Computed values

PBEsol predicts that an isolated Y adatom on Pd(100) has a closest Pd separation at the energetically most favourable adsorption site of 2.61 Å, an adatom height at the lowest-energy site, relative to the outermost atom of the clean surface of 1.75 Å, a Bader charge q in the most favorable site of 1.47 e and an abs(ms) of the adatom from Hirshfeld partitioning, lowest-energy adsorption site of 0.00 μ_B.